DFT results

KCa4(BO3)3 (space group Ama2, orthorhombic), O vacancy, 4b (0.25 0.03 0.59), allowed μi giving the lowest defect E_form; r2SCAN with HSE06 band edges (remark: further charges may be stable); E_form at the VBM (q = +2): -5.82 eV; E_form at the VBM (q = +1): -2.05 eV; E_form at the VBM (q = 0): 1.59 eV; E_form at the VBM (q = -1): 7.42 eV; E_form at the VBM (q = -2): 13.50 eV
GaAl2P3 (space group Cc, monoclinic), substitutional Mg impurity at the Al site, Wyck. 4a, frac. coords. 0.5 0.08 0.5, most defect-favoring growth limit; r2SCAN with HSE06 band edges; formation energy with the Fermi level at midgap: 0.70 eV
Cu2MgGeTe4 (space group I-42m, tetragonal), Mg antisite on the Cu site; HSE06 hybrid DFT; (+1/0) thermodynamic transition level above the valence band edge: 0.85 eV; (+1/0) thermodynamic transition level below the conduction band edge: 0.03 eV
cesium dithionate(10-10) slab (space group P63mc, hexagonal), a half-occupied layer of Cs termination above O; r2SCAN meta-GGA; surface energy: 0.2 J m-2
ordered CdTe0.75S0.25 (space group Pmm2, orthorhombic), substitutional N impurity at the S site; HSE06 hybrid DFT; (0/-1) thermodynamic transition level above the valence band edge: 0.04 eV; (0/-1) thermodynamic transition level below the conduction band edge: 1.31 eV
BaSr2As2 (space group P-3m1, trigonal), As vacancy; DD-RSH-CAM (remark: further charges may be stable); (+3/+2) thermodynamic transition level above the valence band edge: 0.20 eV; (+3/+2) thermodynamic transition level below the conduction band edge: 2.12 eV; (+2/+1) thermodynamic transition level above the valence band edge: 1.13 eV; (+2/+1) thermodynamic transition level below the conduction band edge: 1.19 eV
SrCaNiGa (space group R3m, rhombohedral); r2SCAN+rVV10; formation energy from the elements: -0.3 eV atom⁻¹
ordered Mg0.8Zn0.2O (space group C2/m, monoclinic), substitutional Al impurity at the Zn site; HSE06 hybrid DFT; (+1/0) thermodynamic transition level above the valence band edge: 5.36 eV; (+1/0) thermodynamic transition level below the conduction band edge: 0.04 eV
Al11O15N (space group P1), N on Al's site, site 1a at 0.52 0.24 0.86; HSE06 hybrid DFT (remark: further charges may be stable); (+2/+1) thermodynamic transition level above the valence band edge: 0.29 eV; (+2/+1) thermodynamic transition level below the conduction band edge: 5.66 eV; (+1/0) thermodynamic transition level above the valence band edge: 1.06 eV; (+1/0) thermodynamic transition level below the conduction band edge: 4.89 eV; (0/-1) thermodynamic transition level above the valence band edge: 3.06 eV; (0/-1) thermodynamic transition level below the conduction band edge: 2.89 eV
Ba4PtTi2O10 (space group Cmce, orthorhombic), substitutional N impurity at the O site, Wyckoff site 16g, x = 0.23, y = 0.11, z = 0.96; r2SCAN with HSE06 band edges; (+1/0) thermodynamic transition level above the valence band edge: 1.06 eV; (+1/0) thermodynamic transition level below the conduction band edge: 2.64 eV; (0/-1) thermodynamic transition level above the valence band edge: 1.76 eV; (0/-1) thermodynamic transition level below the conduction band edge: 1.95 eV
La3YO6 (space group R-3, rhombohedral), substitutional N impurity at the O site, at (0.03, 0.21, 0.41), Wyckoff 18f, defect E_form minimized over allowed chemical potentials; r2SCAN with HSE06 band edges; formation energy with the Fermi level at midgap: 1.49 eV
europium aluminum borate(001) slab (space group C2, monoclinic), O termination above O and Al, from the bulk band edges; HSE06 hybrid DFT; E_vac − E_CBM: 6.3 eV